Relaxed structures from a DFT study of randomly placed V atoms on Ni sites in NiSi (Pnma); 3.1 per 100 lattice sites, or 6% of the Ni sites, begun with parallel moments

They can include metastable forms, forms that only their symmetry keeps from distorting, and reference structures, such as a clean host or a free molecule. Many lattices were held, and may come from another functional. Learned potentials proposed many of the starting structures, and made any amorphous part.

A periodic cell (90 Ni, 96 Si and 6 V atoms), relaxed in PBEsol with the lattice free:
192
Lattice="-0.0001 6.5068 -11.3298 -10.4348 -6.4872 -5.6535 -10.4285 6.4813 5.6497" pbc="T T T"
Ni -10.461 -0.804 -15.243
Si -12.093 0.821 -14.611
Si -8.812 2.406 -13.815
Si -14.008 2.434 -13.723
V -5.084 4.082 -13.248
Ni -10.441 0.807 -13.076
Ni -15.601 4.098 -13.126
Ni -10.422 4.062 -13.14
Ni -7.786 3.945 -12.496
Ni -13.02 0.828 -12.38
Ni -13.032 4.085 -12.412
V -7.77 0.92 -12.3
Si -11.417 2.464 -11.793
Si -6.195 5.594 -11.753
Si -16.631 5.673 -11.822
Si -11.385 5.681 -11.796
Si -11.415 -0.803 -11.723
Si -6.012 2.557 -11.691
Si -9.543 4.064 -10.977
Si -14.721 4.081 -10.887
Si -4.244 4.116 -10.934
Si -9.496 -2.386 -10.775
Si -14.684 0.831 -10.834
Si -9.659 0.754 -10.84
V -7.912 2.384 -10.306
Ni -13.076 2.486 -10.251
Ni -7.878 5.55 -10.298
Ni -18.298 5.663 -10.329
Ni -13.096 5.698 -10.281
Ni -2.626 5.69 -10.269
Ni -13.112 -0.816 -10.218
Ni -7.868 -0.625 -10.185
Ni -15.686 2.458 -9.555
Ni -10.493 2.482 -9.554
Ni -15.714 5.718 -9.597
Ni -10.492 5.671 -9.599
Ni -10.493 -4.041 -9.521
Ni -10.577 -0.837 -9.484
Ni -5.2 2.481 -9.519
Ni -5.256 5.693 -9.533
Si -17.346 7.331 -8.968
Si -6.905 7.274 -8.952
Si -12.146 -2.463 -8.902
Si -12.131 0.854 -8.932
Si -17.321 4.1 -8.893
Si -12.125 4.098 -8.926
Si -6.861 4.054 -8.87
Si -1.649 4.102 -8.913
Si -12.086 7.292 -8.949
Si -6.847 0.864 -8.838
Si -8.794 -0.802 -8.062
Si -19.195 5.686 -8.088
Si -14.038 5.707 -8.066
Si -8.809 5.73 -8.116
Si -3.538 5.695 -8.057
Si -13.894 8.871 -8.125
Si -8.768 8.857 -8.119
Si -13.975 -0.818 -8.013
Si -3.499 2.447 -8.027
Si -13.999 2.453 -8.029
Si -8.741 2.472 -7.955
Ni -15.623 0.791 -7.451
Ni -10.404 10.529 -7.47
Ni -10.402 -2.443 -7.426
Ni -10.428 0.825 -7.428
Ni -5.116 0.819 -7.437
Ni -15.579 4.062 -7.379
Ni -10.419 4.077 -7.443
Ni -5.107 4.057 -7.433
Ni -10.424 7.312 -7.398
Ni -5.151 7.292 -7.391
Ni -15.569 7.441 -7.439
Ni -7.786 10.44 -6.784
Ni -12.941 10.569 -6.81
Ni -13.034 -2.476 -6.713
Ni -7.782 -2.397 -6.746
Ni -7.808 0.742 -6.705
Ni -13.013 0.818 -6.722
Ni -13.041 4.109 -6.724
Ni -2.54 4.075 -6.709
Ni -7.795 4.244 -6.731
Ni -12.969 7.266 -6.724
V -18.137 4.129 -6.602
V -7.714 7.264 -6.648
Si -6.158 2.451 -6.183
Si -11.374 -4.053 -6.112
Si -11.405 -0.822 -6.123
Si -6.151 -0.78 -6.106
Si -16.531 2.385 -6.07
Si -11.415 2.463 -6.146
Si -11.375 5.679 -6.078
Si -16.476 5.799 -6.064
Si -11.393 8.946 -6.104
Si -6.083 8.984 -6.1
Si -11.36 12.176 -6.148
Si -6.068 5.604 -6.034
Si -4.257 0.812 -5.266
Si -9.483 10.525 -5.254
Si -9.494 -5.695 -5.224
Si -14.737 -2.456 -5.199
Si -9.475 -2.402 -5.239
Si -14.703 0.826 -5.224
Si -9.587 0.76 -5.244
Si -4.262 4.048 -5.211
Si -14.707 4.064 -5.183
Si -9.571 4.149 -5.246
Si -14.639 7.311 -5.176
Si -9.488 7.305 -5.153
Ni -7.901 -4.056 -4.687
V -7.938 2.459 -4.695
Ni -13.089 -4.073 -4.595
Ni -13.108 -0.832 -4.61
Ni -7.893 -0.708 -4.607
Ni -18.285 2.383 -4.552
Ni -13.057 2.448 -4.586
Ni -2.671 2.416 -4.591
Ni -13.063 5.655 -4.562
Ni -13.084 8.983 -4.589
Ni -7.841 8.996 -4.608
Ni -7.849 5.534 -4.524
Ni -10.502 -4.035 -3.942
Ni -10.513 -0.852 -3.897
Ni -15.696 -0.795 -3.914
Ni -5.25 -0.738 -3.947
Ni -15.679 2.424 -3.88
Ni -10.501 2.439 -3.932
Ni -5.236 2.401 -3.934
Ni -15.632 5.693 -3.867
Ni -5.228 5.674 -3.864
Ni -10.489 8.944 -3.898
Ni -10.497 5.72 -3.844
Si -6.931 -2.414 -3.39
Si -17.326 4.111 -3.359
Si -6.903 7.294 -3.361
Si -12.139 -2.453 -3.283
Si -17.329 0.792 -3.255
Si -12.092 0.803 -3.29
Si -1.651 0.817 -3.267
Si -12.097 7.331 -3.281
Si -6.898 0.838 -3.232
Si -12.079 4.045 -3.242
Si -6.858 3.992 -3.2
Si -13.982 -0.801 -2.414
Si -8.761 -0.846 -2.395
Si -3.465 -0.738 -2.442
Si -19.177 2.444 -2.396
Si -13.988 2.437 -2.372
Si -8.75 2.416 -2.401
Si -3.612 2.399 -2.372
Si -13.954 5.655 -2.366
Si -8.74 5.691 -2.351
Si -8.753 9.028 -2.443
Ni -15.615 0.788 -1.788
Ni -10.379 0.786 -1.776
Ni -10.364 4.044 -1.757
Ni -15.633 4.059 -1.772
Ni -10.37 7.343 -1.779
Ni -5.191 0.673 -1.738
Ni -5.174 4.08 -1.731
Ni -10.413 10.562 -1.725
Ni -18.227 0.808 -1.084
Ni -12.993 0.801 -1.086
Ni -2.55 0.844 -1.055
Ni -12.96 7.29 -1.078
Ni -7.791 7.419 -1.106
Ni -7.784 0.778 -1.038
Ni -12.998 4.042 -1.041
Ni -7.772 4.038 -1.023
Si -16.592 2.425 -0.482
Si -11.346 2.409 -0.474
Si -6.147 2.384 -0.479
Si -11.335 5.685 -0.478
Si -6.202 5.713 -0.464
Si -11.374 8.926 -0.429
Si -14.711 0.793 0.395
Si -9.459 0.759 0.443
Si -9.487 7.338 0.419
Si -4.271 0.78 0.452
Si -14.701 4.053 0.486
Si -9.474 4.052 0.452
Ni -13.045 2.393 1.025
Ni -7.855 2.419 1.024
Ni -13.032 5.688 1.026
Ni -7.866 5.703 1.055
Ni -15.698 2.373 1.681
Ni -10.452 2.394 1.72
Ni -5.277 2.398 1.747
Ni -10.442 5.698 1.738
Si -12.058 4.038 2.309
Si -6.884 4.045 2.347
Si -8.759 5.629 3.284
Ni -10.365 7.298 3.879

A periodic cell (90 Ni, 96 Si and 6 V atoms), relaxed in PBEsol with the lattice free:
192
Lattice="0.0152 -0.0027 -11.209 -10.3148 -9.9421 0.0117 -10.305 9.9318 0.0159" pbc="T T T"
Si -9.39 -5.79 -10.776
Si -14.645 -2.547 -10.754
Si -9.363 0.815 -10.757
Si -4.288 4.078 -10.798
Si -9.328 -2.507 -10.749
Si -4.209 -2.489 -10.739
Si -14.589 0.918 -10.7
Si -4.189 0.858 -10.723
Si -14.46 4.138 -10.719
Si -9.369 4.111 -10.725
Si -9.428 7.464 -10.682
Si -9.42 -9.075 -10.597
V -12.99 -0.859 -10.268
V -12.974 -4.153 -10.196
Ni -7.751 -0.823 -10.151
Ni -12.947 -7.336 -10.081
Ni -7.769 -7.317 -10.102
Ni -7.759 -4.165 -10.13
Ni -2.622 -0.824 -10.139
Ni -12.879 2.395 -10.117
Ni -7.77 2.45 -10.147
Ni -12.902 5.792 -10.141
Ni -7.799 5.777 -10.147
Ni -18.087 -0.909 -10.045
Ni -15.545 -4.229 -9.452
Ni -5.171 -4.147 -9.458
Ni -15.543 -0.829 -9.462
Ni -10.295 -0.845 -9.494
Ni -5.176 -0.82 -9.458
Ni -10.365 5.755 -9.451
Ni -10.377 -7.407 -9.352
Ni -10.291 -4.131 -9.431
Ni -10.33 2.455 -9.441
Ni -5.207 2.465 -9.437
Ni -15.483 2.573 -9.396
Ni -10.387 9.109 -9.393
Si -6.776 -2.489 -8.868
Si -17.124 0.862 -8.93
Si -1.68 0.875 -8.876
Si -11.949 4.096 -8.865
Si -6.817 4.119 -8.855
Si -11.96 7.44 -8.86
Si -6.793 -5.748 -8.79
Si -17.11 -2.552 -8.823
Si -11.925 -2.484 -8.828
Si -11.919 0.748 -8.827
Si -6.791 0.817 -8.848
Si -11.923 -5.731 -8.747
Si -13.764 -0.847 -7.959
Si -8.631 -7.418 -7.928
Si -13.778 -4.185 -7.919
Si -8.649 -4.134 -7.889
Si -18.974 -0.872 -7.872
Si -8.638 -0.828 -7.948
Si -3.499 -0.828 -7.932
Si -13.774 2.481 -7.913
Si -8.652 2.475 -7.926
Si -3.513 2.513 -7.902
Si -13.785 5.783 -7.936
Si -8.67 5.767 -7.941
Ni -10.282 -9.109 -7.375
Ni -15.359 -2.551 -7.402
Ni -5.084 -2.487 -7.351
Ni -15.381 0.839 -7.434
Ni -10.239 -5.807 -7.262
Ni -10.237 -2.451 -7.326
Ni -10.238 0.816 -7.314
Ni -5.105 0.83 -7.335
Ni -10.266 4.128 -7.33
Ni -5.121 4.131 -7.318
Ni -15.382 4.164 -7.308
Ni -10.293 7.413 -7.347
Ni -17.982 0.833 -6.729
Ni -2.56 0.83 -6.657
Ni -7.703 7.387 -6.672
Ni -12.841 -5.815 -6.563
Ni -7.673 -5.789 -6.601
Ni -12.792 -2.495 -6.606
Ni -7.659 -2.466 -6.649
Ni -12.79 0.834 -6.633
Ni -7.679 0.823 -6.642
Ni -12.832 4.139 -6.638
Ni -7.688 4.129 -6.641
Ni -12.841 7.429 -6.648
Si -16.283 -0.852 -6.184
Si -6.05 -4.126 -6.057
Si -6.066 -0.832 -6.058
Si -0.951 -0.826 -6.119
Si -16.355 2.444 -6.103
Si -6.085 2.482 -6.053
Si -6.087 5.815 -6.071
Si -11.245 -7.487 -6.05
Si -11.209 -4.128 -6.041
Si -11.228 -0.828 -6.034
Si -11.212 2.48 -6.046
Si -11.238 5.775 -6.035
Si -14.502 -2.456 -5.191
Si -19.727 0.836 -5.192
Si -14.495 0.771 -5.198
Si -14.569 -5.765 -5.086
Si -9.347 -2.474 -5.147
Si -4.201 -2.474 -5.134
Si -9.363 0.817 -5.103
Si -4.239 0.815 -5.126
Si -14.529 4.099 -5.097
Si -9.361 4.156 -5.119
Si -9.448 7.39 -5.148
Si -9.35 -5.802 -5.047
Ni -12.941 -4.139 -4.566
Ni -7.721 -4.131 -4.55
V -18.047 -0.859 -4.637
Ni -18.059 2.395 -4.596
Ni -12.907 2.48 -4.558
Ni -2.663 2.453 -4.575
Ni -12.879 -0.827 -4.48
Ni -7.757 -0.833 -4.535
Ni -2.604 -0.816 -4.54
Ni -7.771 2.491 -4.536
Ni -12.932 5.778 -4.523
Ni -7.791 5.85 -4.526
Ni -10.368 -7.506 -3.895
Ni -10.317 -4.085 -3.884
Ni -5.166 -4.125 -3.859
Ni -15.53 -4.036 -3.855
Ni -15.491 2.368 -3.881
Ni -5.233 2.486 -3.857
Ni -10.393 9.108 -3.907
Ni -10.341 -0.859 -3.832
V -15.614 -0.849 -3.796
Ni -5.183 -0.841 -3.838
Ni -10.328 2.493 -3.843
Ni -10.379 5.762 -3.817
Si -6.742 -5.853 -3.344
Si -12.012 -5.812 -3.333
Si -6.777 -2.486 -3.251
Si -6.793 0.822 -3.262
Si -11.959 4.113 -3.252
Si -6.813 4.187 -3.282
Si -11.955 7.458 -3.252
Si -11.956 -2.522 -3.234
Si -11.941 0.845 -3.237
Si -1.64 0.844 -3.241
Si -17.241 -2.524 -3.108
Si -17.175 0.861 -3.129
Si -8.613 -7.575 -2.404
Si -13.797 -4.154 -2.354
Si -8.537 -4.13 -2.359
Si -13.813 2.474 -2.358
Si -3.53 2.464 -2.377
Si -8.652 -0.851 -2.324
Si -19.03 -0.768 -2.345
Si -3.499 -0.806 -2.313
Si -8.644 2.475 -2.34
Si -13.786 5.79 -2.313
Si -8.699 5.815 -2.27
Si -13.782 -0.851 -2.239
V -10.192 -5.839 -1.883
Ni -10.189 -2.593 -1.771
Ni -10.223 0.823 -1.758
Ni -15.396 4.167 -1.754
Ni -5.135 4.16 -1.776
Ni -15.444 -2.592 -1.725
Ni -5.087 -2.497 -1.732
Ni -5.115 0.825 -1.737
Ni -15.4 0.861 -1.66
Ni -10.27 4.119 -1.722
Ni -10.308 7.464 -1.707
Ni -10.311 -8.991 -1.634
Ni -7.647 -5.885 -1.12
Ni -12.877 -5.845 -1.116
Ni -12.815 -2.546 -1.084
Ni -7.673 0.817 -1.055
Ni -12.838 0.876 -1.055
Ni -7.632 -2.468 -1.038
Ni -18.089 -2.415 -0.959
Ni -2.53 0.871 -1.025
Ni -12.82 4.11 -1.044
Ni -7.718 4.108 -1.05
Ni -12.838 7.462 -1.033
V -17.913 0.812 -0.82
Si -11.191 -4.187 -0.458
Si -6.099 -4.166 -0.459
Si -16.339 -0.945 -0.453
Si -11.182 -0.892 -0.539
Si -6.058 -0.827 -0.452
Si -6.092 2.483 -0.464
Si -11.245 5.782 -0.457
Si -6.16 5.772 -0.457
Si -0.935 -0.786 -0.446
Si -11.221 2.447 -0.447
Si -16.311 2.594 -0.38
Si -11.263 -7.367 -0.343

A periodic cell (90 Ni, 96 Si and 6 V atoms), relaxed in PBEsol with the lattice free:
192
Lattice="5.2036 0.0025 -11.2602 10.3568 6.5527 5.6055 5.1837 -13.1086 -0.006" pbc="T T T"
Si 6.122 -2.461 -10.801
Ni 7.727 -7.371 -10.189
Ni 7.751 -4.091 -10.228
Ni 7.721 -0.856 -10.156
Ni 10.324 -10.708 -9.505
Ni 10.367 -7.294 -9.482
Ni 10.327 -4.092 -9.529
Ni 5.202 -0.794 -9.504
Si 13.935 -9.028 -8.968
Si 8.697 -9.029 -8.928
Si 8.717 -5.731 -8.909
Si 8.7 -2.493 -8.875
Si 8.741 0.816 -8.908
Si 12.112 -10.73 -8.132
Si 12.017 -4.071 -8.072
Si 6.851 -7.351 -7.986
Si 6.842 -4.121 -8.037
Si 12.069 -0.82 -7.963
Si 12.141 -7.288 -7.948
Si 6.834 -0.801 -7.899
Ni 15.618 -9.071 -7.436
V 10.517 -9.017 -7.441
Ni 10.406 -5.774 -7.376
Ni 15.636 -5.675 -7.44
Ni 5.234 -2.496 -7.374
Ni 10.444 -2.462 -7.412
Ni 10.478 0.832 -7.409
Ni 10.407 -12.161 -7.345
Ni 13.04 -9.127 -6.795
Ni 7.782 -8.997 -6.688
Ni 7.833 -5.697 -6.695
Ni 13.018 -5.565 -6.741
Ni 7.811 -2.544 -6.734
Ni 13.023 -2.521 -6.703
Ni 7.844 0.882 -6.715
Ni 13.036 0.856 -6.664
Ni 13.031 4.013 -6.715
Si 14.659 -7.37 -6.233
Si 9.484 -0.81 -6.16
Si 9.434 -7.388 -6.053
Si 9.454 -4.084 -6.089
Si 14.663 -4.075 -6.074
Si 4.276 -0.799 -6.124
Si 14.594 -0.838 -6.094
Si 9.466 2.434 -6.063
Si 14.654 2.46 -6.092
Si 9.398 -10.602 -6.011
Si 6.158 -5.694 -5.21
Si 16.431 -5.66 -5.24
Si 11.245 -5.617 -5.185
Si 6.038 -2.575 -5.187
Si 11.324 -2.477 -5.208
Si 16.519 -2.469 -5.183
Si 16.488 0.801 -5.183
Si 6.066 0.927 -5.161
Si 11.352 0.856 -5.172
Si 11.254 4.009 -5.22
Si 11.232 -9.148 -5.12
Si 6.122 -8.986 -5.109
V 12.815 -7.389 -4.812
V 18.053 -7.366 -4.713
V 7.651 -0.836 -4.742
Ni 7.76 -7.323 -4.562
Ni 18.091 -4.184 -4.566
Ni 12.935 -4.135 -4.557
Ni 7.752 -4.004 -4.554
Ni 2.585 -0.853 -4.565
Ni 12.91 -0.849 -4.587
Ni 12.951 2.552 -4.567
Ni 7.719 -10.666 -4.542
Ni 7.755 2.432 -4.512
Ni 15.496 -7.385 -3.988
Ni 5.171 -7.268 -3.909
Ni 10.273 -7.318 -3.88
Ni 15.499 -4.061 -3.863
Ni 5.11 -0.837 -3.929
Ni 10.363 -0.815 -3.937
Ni 15.503 -0.839 -3.892
Ni 15.507 2.441 -3.902
Ni 5.112 -4.179 -3.841
Ni 10.327 -4.026 -3.841
Ni 10.311 2.42 -3.844
Ni 10.286 -10.687 -3.73
Si 8.718 -8.987 -3.288
Si 13.879 -8.969 -3.283
Si 13.902 -5.798 -3.301
Si 8.727 -5.661 -3.259
Si 3.543 -2.481 -3.261
Si 13.894 -2.475 -3.259
Si 3.52 0.768 -3.255
Si 13.883 0.834 -3.325
Si 19.072 -5.774 -3.227
Si 8.719 -2.391 -3.243
Si 8.703 0.761 -3.244
Si 13.919 4.151 -3.246
Si 12.05 -7.356 -2.484
Si 6.867 -0.853 -2.452
Si 6.922 -10.725 -2.369
Si 17.223 -7.375 -2.438
Si 6.926 -7.267 -2.376
Si 1.644 -0.831 -2.353
Si 12.056 -0.834 -2.406
Si 12.036 2.474 -2.366
Si 6.811 -4.086 -2.343
Si 12.036 -4.103 -2.337
Si 17.196 -4.122 -2.35
Si 6.844 2.452 -2.242
V 5.317 -8.993 -1.831
Ni 15.581 -5.775 -1.779
Ni 10.419 -2.415 -1.76
Ni 10.448 0.78 -1.789
Ni 15.577 0.816 -1.803
Ni 10.43 4.124 -1.787
Ni 10.384 -8.943 -1.738
Ni 5.212 -5.83 -1.741
Ni 10.434 -5.74 -1.735
Ni 5.226 -2.434 -1.746
Ni 15.61 -2.438 -1.745
Ni 5.222 0.712 -1.744
Ni 7.842 -8.991 -1.084
Ni 12.981 -8.913 -1.094
Ni 13.005 -5.777 -1.061
Ni 2.629 -2.482 -1.056
Ni 13.017 -2.441 -1.07
Ni 7.805 0.717 -1.075
Ni 13.007 0.798 -1.096
Ni 18.172 -5.757 -1.035
Ni 7.849 -5.663 -1.04
Ni 7.814 -2.445 -1.037
Ni 2.661 0.75 -1.045
Ni 13.01 4.109 -1.047
Si 9.466 2.453 -0.566
Si 9.457 -10.672 -0.543
Si 4.254 -4.122 -0.492
Si 9.457 -4.064 -0.48
Si 14.623 -4.117 -0.493
Si 14.631 -0.799 -0.461
Si 14.582 2.432 -0.477
Si 4.235 -7.407 -0.386
Si 14.621 -7.395 -0.45
Si 9.423 -7.339 -0.42
Si 4.223 -0.868 -0.401
Si 9.434 -0.807 -0.445
Si 6.133 -12.285 0.428
Si 16.486 -5.773 0.43
Si 6.121 -5.716 0.433
Si 11.299 -2.439 0.426
Si 6.044 0.702 0.43
Si 11.311 0.799 0.408
Si 11.295 4.117 0.435
Si 6.107 -9.003 0.5
Si 11.237 -8.922 0.454
Si 11.334 -5.749 0.464
Si 6.124 -2.45 0.461
V 7.665 2.439 0.896
Ni 7.779 -10.663 0.971
Ni 7.741 -4.066 1.027
Ni 12.905 -4.07 0.993
Ni 12.902 -0.819 1.02
Ni 12.886 2.452 1.045
Ni 12.932 -7.451 1.092
Ni 7.733 -7.341 1.078
Ni 7.745 -0.759 1.084
Ni 15.518 -4.152 1.686
Ni 10.319 -4.076 1.717
Ni 10.33 -0.813 1.745
Ni 5.124 2.425 1.679
Ni 10.35 2.433 1.687
Ni 15.495 -7.364 1.754
Ni 10.324 -7.316 1.8
Ni 5.112 -0.877 1.796
Si 13.864 -5.721 2.317
Si 13.899 -2.45 2.281
Si 8.716 -2.428 2.342
Si 8.701 -5.679 2.351
Si 13.847 0.793 2.36
Si 8.726 0.856 2.378
Si 8.724 4.027 2.379
Si 12.034 -4.062 3.183
Si 12.028 -0.82 3.246
Si 6.871 2.438 3.176
Si 12.005 2.446 3.239
Si 12.041 -7.391 3.333
Ni 15.588 -5.64 3.826
Ni 10.419 -2.443 3.86
Ni 10.402 0.784 3.879
Ni 10.429 4.082 3.852
Ni 12.994 -5.649 4.5
Ni 12.977 -2.473 4.527
Ni 12.97 0.826 4.559
Si 9.468 5.773 5.074
Si 14.612 -4.067 5.206
